Within PET-OMat-S (machine-learned potential), LiYbCu2P2 in P-3m1 is found to have a formation energy of -0.80 eV/atom.

BeAg2GeSe4 in Ama2 was studied in GGA-PBEsol, where its formation energy equals -0.21 eV/atom.

Ti2AlO in #194 was studied in HSE06 hybrid DFT, where its formation energy equals -1.52 eV/atom.

Within GGA-PBEsol, Rb2Au6SnSi in R3m is found to have a formation energy of -0.21 eV/atom.

Within r²SCAN+rVV10, C6H8Cl2N2Pt in #13 is found to have a formation energy of -0.26 eV/atom.

RhNiCu2Al4 in Imm2 was studied in SevenNet-l3i5 (machine-learned potential) (remark: doubtful: it relaxed to a cell whose proportions differ from the given one's by over 8%), where its formation energy equals -0.58 eV/atom.

NiCu5 in #10 was studied in DFT-LDA (remark: doubtful: it includes the strain energy of another functional's geometry), where its formation energy equals 0.00 eV/atom.

Bi3SbSTe5 in #160 was studied in r²SCAN+D3(BJ), where its formation energy equals -0.25 eV/atom.

Within HSE06 hybrid DFT, Fe4CoPd3 in #123 (remark: doubtful: it includes the strain energy of another functional's geometry) is found to have a formation energy of -0.33 eV/atom.

PtPd3P in #12 was studied in PET-MAD-S 1.6 (machine-learned potential), where its formation energy equals -0.40 eV/atom.

Within PET-OMAD-S (machine-learned potential), BaTiIrGa in #216 is found to have a formation energy of 0.15 eV/atom.

Within rev-vdW-DF2, Tl3AsSeS2 in #8 is found to have a formation energy of -0.36 eV/atom.

Within BLYP, Au2Sn in #225 is found to have a formation energy of 0.12 eV/atom.

Ru2PdNi3GeSi2 in Ama2 was studied in GGA-PBEsol, where its formation energy equals -0.49 eV/atom.

BaCa6 in #148 was studied in HSE06 hybrid DFT, where its formation energy equals 0.04 eV/atom.

Within GGA-PBEsol, MnFeCoNi in #160 is found to have a formation energy of 0.05 eV/atom.